Task: estimate the MACE-MPA-0 (machine-learned potential) result for RhIrCa2O6 (space group C2/m).
Answer: ΔH_mix relative to CaIrO3 (Cmcm) and CaRhO3 (Cmcm) -7.479 meV/atom